HfO2 on Si(001), O atom (bonded to 2 Si at 1.62 to 1.70 Å with an angle of 133°; 1.6 Å from the defect's centre; 0.1 Å into the Si from the interface) at a Si dangling bond (backed by two Si and one O) (charge +1; 0.9 Å into the Si from the interface) in a stack; r2SCAN ΔSCF on HSE06 geometries (remark: atoms' shifts narrowly missed their lab check; one small model of the interface; includes this model's interface dipole); O 1s binding energy shift relative to the average inside the defect-free amorphous HfO2: 1.53 eV
m-HfO2, Sc-H pair (Sc_Hf–H_i), charge 0, atom: O with 1 H at 0.99 Å, 2 Hf at 2.16 to 2.24 Å and 1 Sc at 2.19 Å, 1.0 Å from the defect; HSE06 ΔSCF on r2SCAN geometries (remark: such values missed their lab check); O 1s core-level shift relative to the same site in the perfect crystal: 1.95 eV; O 1s core-level shift with respect to the site-averaged pristine bulk value: 1.69 eV
model 2 of the GeO2/Ge(001) interface, O atom (bonded to 2 Ge at 1.72 to 1.81 Å with an angle of 117°; 2.5 Å from the defect's centre; 3.2 Å into the amorphous GeO2 from the interface) at an O dangling bond (backed by one Ge) (charge -1; 4.4 Å into the amorphous GeO2 from the interface) in a stack; r2SCAN ΔSCF on HSE06 geometries (remark: atoms' shifts narrowly missed their lab check; one small model of the interface); O 1s binding energy shift relative to the average inside the defect-free amorphous GeO2: -1.60 eV
amorphous Ga2O3, O atom (neighbours Ga at 1.83 Å (which has 4 O), Ga at 1.89 Å (5 O), Ga at 2.01 Å (6 O)), defect-free, quenched sample 6; r2SCAN ΔSCF (remark: not checked against measurements; a learned potential made the glass); core-electron binding energy shift ΔCEBE of O 1s from the O mean in the defect-free film: -0.04 eV
α-Al2O3 (R-3c), Si-Y pair (Si_Al–Y_Al), charge +1, atom: O with 1 Si at 1.86 Å, 2 Al at 1.86 to 1.93 Å and 1 Y at 2.34 Å, 1.9 Å from the defect; HSE06 ΔSCF on r2SCAN geometries (remark: such values missed their lab check); ΔBE(O 1s) vs. defect-free bulk: 0.49 eV
Hf0.5Zr0.5O2 on SiO2 (both amorphous), O atom (bonded to 2 Zr at 2.05 to 2.15 Å and 1 Hf at 2.21 Å; 1.5 Å from the defect's centre; 3.2 Å into the amorphous Hf0.5Zr0.5O2 from the interface) at an O vacancy (charge +2; 2.7 Å into the amorphous Hf0.5Zr0.5O2 from the interface) in a stack; PBEsol ΔSCF on HSE06 geometries (remark: atoms' shifts narrowly missed their lab check; one small model of the interface; includes a wider rearrangement of the stack; atoms move off their sites); defect-induced shift in the O 1s binding energy of the same atom: 0.39 eV; O 1s core-level shift in the initial-state approximation, with respect to the same atom in the absence of the defect: 0.49 eV; final-state relaxation contribution to the O 1s BE shift vs. the same atom with no defect: -0.10 eV
ordered Hf0.5Zr0.5O2 (Pc), Al-W pair (Al_Zr–W_Hf), polar orthorhombic phase, Hf and Zr in alternate (001) planes, charge +1, atom: O with 1 W at 1.88 Å, 1 Zr at 2.11 Å and 1 Hf at 2.24 Å, 1.9 Å from the defect; r2SCAN ΔSCF (remark: such values missed their lab check); O 1s core-level shift relative to the same site in the perfect crystal: 0.43 eV; O 1s core-level shift with respect to the site-averaged pristine bulk value: 0.64 eV; initial-state term of ΔE_B(O 1s) (defective minus perfect crystal, same site): 0.69 eV; core-hole screening component of the oxygen 1s XPS chemical shift vs. the same crystallographic site in the defect-free crystal: -0.26 eV
amorphous mixed oxide of indium, gallium and zinc in the atomic proportions 2:1:2, O atom (of those within 4 Å) whose 1s level changes most at an O vacancy holding two H (charge 0); r2SCAN ΔSCF (remark: not checked against measurements; a learned potential made the glass; some sites include a lasting rearrangement of the glass); average O 1s chemical shift from the mean oxygen binding energy in the defect-free film (7 sites): -0.07 eV; XPS binding-energy shift of O 1s from the oxygen average in the defect-free film (lowest value among 7 sites): -0.78 eV; XPS binding-energy shift of O 1s from the oxygen average in the defect-free film (highest value among 7 sites): 0.74 eV; intersite spread in the chemical shift of the O 1s photoelectron binding energy (1σ, 7 sites): 0.51 eV
W(110)/a-Al2O3/W(110) MIM structure with 6.2 added oxygen atoms per nm², O atom (bonded to 1 Si at 1.61 Å and 2 Al at 1.83 to 1.97 Å; bonded to the added Si; 3.8 Å into the amorphous Al2O3 from the electrode's outer plane) at Si on Al's site (3.1 Å into the amorphous Al2O3 from the electrode's outer plane) in a stack; LAK ΔSCF on r2SCAN geometries (remark: atoms' shifts narrowly missed their lab check; one small model of the interface; the stack has a lower, rebuilt form; includes a wider rearrangement of the stack; the shift's zero is unsure by a few tenths of an eV); O 1s core-level shift relative to the mean binding energy 3 to 5.5 Å from the metal in defect-free amorphous Al2O3: 0.83 eV
GaN(0001) with 75% NH2 and 25% NH3 on the top-layer Ga sites, O atom (in C5HF6O2, which has no bond to the surface; bonded to C; accepting an H bond from N; one of 2 alike) of reacted hexafluoroacetylacetone (enol) (split into C5HF6O2 (with no bond to the surface) and H (on N)), coverage 0.95 per nm²; HSE06 ΔSCF on r2SCAN+rVV10 geometries (remark: not checked against measurements; the slab has an unscreened polarization field; other products may be lower); O 1s chemical shift relative to O bonded to C in gas-phase Hhfac: -3.72 eV
antiferrodistortive SrTiO3, Pt dopant on a Ti site, charge 0, atom: O with 1 Ti at 1.94 Å, 1 Pt at 1.99 Å and 4 Sr at 2.66 to 2.89 Å, 2.0 Å from the defect; r2SCAN ΔSCF (remark: such values missed their lab check); O 1s core-level shift relative to the same site in the perfect crystal: 0.51 eV; O 1s core-level shift with respect to the site-averaged pristine bulk value: 0.50 eV; initial-state term of ΔE_B(O 1s) (defective minus perfect crystal, same site): 0.57 eV; core-hole screening component of the oxygen 1s XPS chemical shift vs. the same crystallographic site in the defect-free crystal: -0.06 eV
HfO2 on InGa3Zn2O8 (both amorphous), O atom (bonded to 1 Ga at 1.98 Å and 3 Hf at 2.19 to 2.35 Å; 2.2 Å from the defect's centre; 1.4 Å into the amorphous HfO2 from the interface) at an O vacancy (charge +2; 2.0 Å into the amorphous HfO2 from the interface) in a stack; r2SCAN ΔSCF on HSE06 geometries (remark: atoms' shifts narrowly missed their lab check; one small model of the interface); O 1s binding energy shift relative to the average inside the defect-free amorphous HfO2: 1.18 eV
Si4O5N2/Si(001) stack, O atom (bonded to 2 Si at 1.60 to 1.61 Å with an angle of 164°; 3.5 Å from the defect's centre; 0.6 Å into the amorphous Si4O5N2 from the interface) at a Si dangling bond (backed by three Si, a model of the Pb1 centre) with added SH (charge 0; 0.4 Å into the Si from the interface) in a stack; HSE06 ΔSCF (remark: atoms' shifts narrowly missed their lab check; one small model of the interface); defect-induced shift in the O 1s binding energy of the same atom: 0.11 eV
amorphous InGaO_x (In/Ga = 3/1), O atom (neighbours Ga at 2.04 Å (which has 5 O), In at 2.15 Å (6 O), In at 2.18 Å (6 O), In at 2.22 Å (6 O)), defect-free, quenched sample 5; r2SCAN ΔSCF (remark: not checked against measurements; a learned potential made the glass); core-electron binding energy shift ΔCEBE of O 1s from the O mean in the defect-free film: 0.23 eV
HfO2/SiO2/Si(001) stack with La doping in the dielectric, O atom (bonded to 2 Si at 1.64 Å with an angle of 142°; 2.1 Å from the defect's centre; at the Si/SiO2 interface at the channel's lower face) at a Si dangling bond (backed by two Si and one O) with added Cl (charge 0; 0.4 Å into the amorphous SiO2 from the Si/SiO2 interface at the channel's lower face) in a stack; HSE06 ΔSCF (remark: atoms' shifts narrowly missed their lab check; one small model of the interface); defect-induced shift in the O 1s binding energy of the same atom: 0.06 eV
amorphous GaZnO_x (Ga/Zn = 1/2), O atom (neighbours Zn at 1.92 Å (which has 3 O), Zn at 1.98 Å (4 O), Zn at 1.99 Å (4 O), Zn at 2.04 Å (4 O)), defect-free, quenched sample 7; r2SCAN ΔSCF (remark: not checked against measurements; a learned potential made the glass); core-electron binding energy shift ΔCEBE of O 1s from the O mean in the defect-free film: 0.34 eV
amorphous mixed oxide of indium, gallium and zinc in the atomic proportions 5:1:6, random atom, defect-free; r2SCAN ΔSCF (remark: not checked against measurements; a learned potential made the glass); average O 1s chemical shift from the mean oxygen binding energy in the defect-free film (56 sites): -0.03 eV; XPS binding-energy shift of O 1s from the oxygen average in the defect-free film (lowest value among 56 sites): -0.73 eV; XPS binding-energy shift of O 1s from the oxygen average in the defect-free film (highest value among 56 sites): 0.93 eV; intersite spread in the chemical shift of the O 1s photoelectron binding energy (1σ, 56 sites): 0.30 eV; O 1s core-level binding energy shift relative to the O average in the defect-free film, averaged over the 3 sites bonded to 2 In and 1 Zn: -0.39 eV; O 1s core-level binding energy shift relative to the O average in the defect-free film, averaged over the 11 sites bonded to 2 In and 2 Zn: -0.03 eV
Al2O3 on Ge(001), O atom (bonded to 2 Al at 1.80 to 1.96 Å and 1 Ge at 1.89 Å; 2.1 Å from the defect's centre; 1.8 Å into the amorphous Al2O3 from the interface) at a Ge dangling bond (backed by three Ge) with added F (charge 0; 0.4 Å into the amorphous Al2O3 from the interface) in a stack; r2SCAN ΔSCF on HSE06 geometries (remark: atoms' shifts narrowly missed their lab check; one small model of the interface; the defect has rebonded away from its first site); O 1s binding energy shift relative to the average inside the defect-free amorphous Al2O3: -0.49 eV
bare Mo(110) surface, O atom (bonded to C and Ti, and to Mo of the surface; one of 2 alike) of intact adsorbed Ti(OiPr)4, coverage 0.65 per nm²; r2SCAN ΔSCF on r2SCAN+rVV10 geometries (remark: not checked against measurements); core-level O 1s binding-energy shift (relative to O bonded to C and Ti in gaseous Ti(OiPr)4, after adding the adsorbate-free surface's work function): -0.01 eV; initial-state part of the O 1s shift (relative to O bonded to C and Ti in gaseous Ti(OiPr)4, after adding the adsorbate-free surface's work function): 2.22 eV; final-state (screening) part of the O 1s shift (relative to O bonded to C and Ti in gaseous Ti(OiPr)4, after adding the adsorbate-free surface's work function): -2.23 eV
α-cristobalite SiO2(101) with 2.4 OSiMe3 and 2.4 OH per nm², O atom (in Cl2OS; bonded to S, and to Si of the surface) of reacted SOCl2 (turned into CH3Cl2OS (with CH3 from the slab, on Si)), coverage 0.61 per nm²; HSE06 ΔSCF on r2SCAN+rVV10 geometries (remark: not checked against measurements; one of several forms of this termination; other products may be lower); chemical shift ΔE_b of the oxygen 1s binding energy relative to oxygen bonded to sulfur in SOCl2 vapour: -2.53 eV
In2O3 in the amorphous state, O atom (neighbours In at 2.12 Å (which has 6 O), In at 2.14 Å (3 O), In at 2.15 Å (6 O); 2.67 Å from the defect) at an O vacancy holding two H (charge 0; as two H on metals; the missing O was bonded to 3 In; nearest metals In at 2.2 Å, In at 2.3 Å, In at 2.4 Å, In at 3.2 Å and In at 3.2 Å); r2SCAN ΔSCF (remark: not checked against measurements; a learned potential made the glass); core-electron binding energy shift ΔCEBE of O 1s from the O mean in the defect-free film: -0.23 eV
Al2O3 on As-terminated In0.5Ga0.5As(001), O atom (bonded to 3 Al at 1.82 to 1.90 Å; 2.4 Å from the defect's centre; 3.5 Å into the amorphous Al2O3 from the interface) at an O vacancy (charge 0; 2.8 Å into the amorphous Al2O3 from the interface) in a stack; PBEsol ΔSCF on HSE06 geometries (remark: atoms' shifts narrowly missed their lab check; one small model of the interface; the alloy is an ordered stand-in); defect-induced shift in the O 1s binding energy of the same atom: -0.08 eV; O 1s core-level shift in the initial-state approximation, with respect to the same atom in the absence of the defect: 0.12 eV; final-state relaxation contribution to the O 1s BE shift vs. the same atom with no defect: -0.20 eV
β-Si3N4(0001) with 6.0 NH2 and 6.0 NH per nm², O atom (bonded to C and Ti; accepting an H bond from N; one of 4 alike) of intact adsorbed Ti(OMe)4, coverage 0.67 per nm²; HSE06 ΔSCF on r2SCAN+rVV10 geometries (remark: not checked against measurements); core-level O 1s binding-energy shift (relative to O bonded to C and Ti in gaseous Ti(OMe)4): -1.68 eV
amorphous mixed oxide of indium, gallium and zinc in the atomic proportions 2:1:3, O atom (neighbours Ga at 1.92 Å (which has 4 O), In at 2.24 Å (5 O), In at 2.24 Å (6 O), In at 2.27 Å (6 O); 1.68 Å from the defect) at an O vacancy with one H 3.7 Å away (charge +1; as H on metal; the missing O was bonded to 3 In and 2 Zn; the metals nearest to the vacant site are Zn at 2.2 Å, In at 2.2 Å, In at 2.3 Å, In at 2.5 Å and Zn at 2.5 Å); LAK ΔSCF on r2SCAN geometries (remark: not checked against measurements; a learned potential made the glass; without the cell's charged background, about 0.2 eV higher per unit of positive charge); core-electron binding energy shift ΔCEBE of O 1s from the O mean in the defect-free film: 0.14 eV
GaN capped with SiO2 on its polar surfaces, O atom (bonded to 4 Ga at 1.91 to 2.08 Å; 0.2 Å from the defect's centre; 1.4 Å into the GaN from the interface at the Ga face (0001) of GaN) at an N vacancy (charge +3; 1.3 Å into the GaN from the interface at the Ga face (0001) of GaN) in a stack; PBEsol ΔSCF on HSE06 geometries (remark: atoms' shifts narrowly missed their lab check; one small model of the interface; includes a wider rearrangement of the stack; atoms move off their sites; includes this model's interface dipole; not converged with the cell's size); O 1s binding energy shift relative to the average inside the defect-free amorphous SiO2: 1.21 eV; initial-state O 1s CLS vs. the mean line of the defect-free a-SiO2 interior: 3.26 eV
amorphous mixed oxide of indium, gallium and zinc in the atomic proportions 4:1:1, O atom (neighbours In at 2.19 Å (which has 6 O), In at 2.21 Å (4 O), In at 2.23 Å (6 O), In at 2.23 Å (6 O); 2.85 Å from the defect) at interstitial H (charge -1; as H on metal; nearest metals In at 1.8 Å, In at 3.1 Å, In at 3.4 Å, In at 3.5 Å and In at 3.5 Å); r2SCAN ΔSCF (remark: not checked against measurements; a learned potential made the glass; usually not the lowest form at this charge; without the cell's charged background, about 0.2 eV higher per unit of positive charge); core-electron binding energy shift ΔCEBE of O 1s from the O mean in the defect-free film: -0.43 eV
rhombohedral LaAlO3 (R-3c), Sr on La's site, charge -1, atom: O with 2 Al at 1.89 Å, 1 Sr at 2.58 Å and 3 La at 2.66 to 2.78 Å, 2.6 Å from the defect; r2SCAN ΔSCF (remark: such values missed their lab check); ΔBE(O 1s) vs. defect-free bulk: -0.22 eV; initial-state contribution to the O 1s core-level shift relative to the perfect crystal: -0.30 eV; ΔE_B(O 1s) due to final-state effects (vs. the pristine host): 0.08 eV
chlorine-passivated Si0.5Ge0.5(100)-2×1 surface (one Cl on each dimer atom), O atom (bonded to Ru; one of 2 alike) of intact adsorbed RuO4, coverage 0.82 per nm²; HSE06 ΔSCF on r2SCAN+rVV10 geometries (remark: not checked against measurements; one random arrangement of the alloy; at best metastable, as a reacted form is lower; a bond of the surface opens; less sure, as electrons probably drifted into a level that the hole pulls down); chemical shift ΔE_b of the oxygen 1s binding energy relative to oxygen bonded to ruthenium in RuO4 vapour: -3.23 eV
β-phase Ga2O3(-201) with an amorphous Al2O3 overlayer, O atom (bonded to 3 Ga at 1.88 to 1.97 Å; 4.8 Å from the defect's centre; 1.4 Å into the β-Ga2O3 from the interface) at an O vacancy (charge 0; 6.0 Å into the β-Ga2O3 from the interface) in a stack; HSE06 ΔSCF (remark: atoms' shifts narrowly missed their lab check; one small model of the interface; the glass has partly ordered); defect-induced shift in the O 1s binding energy of the same atom: -0.05 eV
Ge(100)-2×1 surface saturated with H–Ge–Ge–OH dimers, all oriented the same way within a row, O atom (bonded to 2 Ge of the surface) of reacted N2O (split into N2 (with no bond to the surface) and O (on Ge)), coverage 0.78 per nm²; PBEsol ΔSCF on r2SCAN+rVV10 geometries (remark: not checked against measurements; other products may be lower); chemical shift ΔE_b of the oxygen 1s binding energy relative to oxygen bonded to nitrogen in N2O vapour: -6.85 eV
Ir(111) with a quarter monolayer of O adsorbed at fcc hollows in a (2×2) pattern, O atom (bonded to C; O-C 1.14 Å; one of 4 alike) of intact adsorbed dicobalt hexacarbonyl tert-butylacetylene, coverage 0.98 per nm²; r2SCAN ΔSCF on r2SCAN+rVV10 geometries (remark: not checked against measurements; at best metastable, as a reacted form is lower; a charge-transfer final state, so the main line may lie higher); ΔE_B(O 1s) + Φ(adsorbate-free surface), relative to gaseous Co2(CO)6(HC≡CtBu), O bonded to C: -0.90 eV; final-state (screening) part of the O 1s shift (relative to O bonded to C in gaseous CCTBA, after adding the adsorbate-free surface's work function): -1.87 eV
amorphous InGaO_x (In/Ga = 1/2), O atom (neighbours Ga at 1.88 Å (which has 5 O), In at 2.06 Å (6 O), In at 2.17 Å (6 O); 3.12 Å from the defect) at an O vacancy (charge 0; the missing O was bonded to 3 Ga; nearest metals Ga at 1.5 Å, Ga at 1.5 Å, Ga at 2.4 Å, Ga at 3.0 Å and Ga at 3.0 Å); r2SCAN ΔSCF (remark: not checked against measurements; a learned potential made the glass); core-electron binding energy shift ΔCEBE of O 1s from the O mean in the defect-free film: -0.93 eV